Relaxed structures from a DFT study of the aqueous cleavage of the Zn-Te bond of Zn(OH)(H2O)2-TeH (a cluster model of ZnTe) by HBr; 3 further explicit waters, its parts already together

They can include metastable forms and fragments. Learned potentials proposed many of the starting structures.

The reactants' complex (1 Br, 13 H, 6 O, 1 Te and 1 Zn atoms, singlet), relaxed in B3LYP-D4 in a continuum of water:
22
pbc="F F F"
O 0.389 -0.119 -1.784
Zn -0.716 -1.254 -0.471
O -0.373 -0.271 1.302
O 0.66 -2.762 -0.19
Te -3.188 -1.559 -1.074
Br 3.414 -1.238 -0.996
O -2.163 1.701 0.66
O 2.025 0.96 1.069
O 0.258 2.321 -0.697
H 1.342 -0.364 -1.726
H -1.01 0.482 1.305
H 0.527 0.15 1.312
H 1.579 -2.451 -0.401
H 0.512 -3.551 -0.737
H -3.56 -2.1 0.458
H -2.755 2.249 1.199
H -2.744 1.105 0.149
H -0.604 2.242 -0.235
H 2.575 0.353 0.522
H 2.571 1.195 1.835
H 0.92 2.076 -0.017
H 0.342 0.835 -1.483

The products' complex (1 Br, 13 H, 6 O, 1 Te and 1 Zn atoms, singlet), relaxed in B3LYP-D4 in a continuum of water:
22
pbc="F F F"
O 0.981 -0.449 -2.587
Zn 1.019 -1.314 -0.757
O 1.625 0.178 0.46
O -0.988 -1.425 -0.446
Te 0.961 -1.024 3.689
Br 2.232 -3.339 -0.607
O -0.408 1.77 -2.459
O -1.64 0.15 1.594
O -0.272 2.082 0.251
H 1.854 -0.241 -2.957
H 1.022 0.967 0.385
H 1.545 -0.114 1.408
H -1.306 -0.875 0.327
H -1.33 -2.322 -0.304
H 0.681 -2.542 3.05
H -0.203 2.947 0.684
H -0.448 1.949 -1.487
H -1.328 1.641 -2.736
H -1.016 -0.136 2.31
H -2.527 0.136 1.988
H -0.909 1.549 0.786
H 0.453 0.412 -2.591

An intermediate (1 Br, 13 H, 6 O, 1 Te and 1 Zn atoms, singlet), relaxed in B3LYP-D4 in a continuum of water:
22
pbc="F F F"
O -1.229 -1.234 -0.055
Zn 0.03 -0.7 -1.619
O 1.077 0.833 -0.672
O 0.184 -0.671 2.179
Te 1.607 -2.694 -2.166
Br -1.419 0.455 -3.21
O -0.639 1.856 1.164
O -2.888 0.964 -0.174
O 2.653 -0.851 0.825
H -1.953 -0.568 0.005
H 0.487 1.306 -0.028
H 1.763 0.395 -0.116
H 1.1 -0.76 1.839
H -0.725 -1.135 0.801
H 2.573 -1.762 -3.155
H -2.797 1.097 -1.137
H -0.642 2.786 1.435
H -0.03 0.277 2.056
H -3.833 1.068 0.023
H -1.521 1.682 0.76
H 2.623 -1.549 0.136
H 3.578 -0.794 1.108

The products' complex (1 Br, 13 H, 6 O, 1 Te and 1 Zn atoms, singlet), relaxed in B3LYP-D4 in a continuum of water:
22
pbc="F F F"
O -0.26 0.137 -2.177
Zn 0.343 -0.967 -0.42
O 0.461 0.915 0.641
O -1.741 -0.967 0.173
Te -1.527 -0.282 3.667
Br 0.333 -3.221 -1.503
O 0.937 -1.749 1.524
O 2.442 -0.584 -0.871
O -0.694 2.652 -1.156
H 0.404 0.117 -2.884
H 0.029 1.641 0.136
H -0.025 0.85 1.485
H -1.802 -0.774 1.143
H -2.148 -1.842 0.062
H -1.042 1.311 3.523
H -0.22 3.446 -1.452
H 0.327 -1.399 2.22
H 0.829 -2.714 1.553
H 2.654 0.363 -0.917
H 2.731 -0.952 -1.723
H -1.619 2.927 -1.05
H -0.412 1.09 -1.974
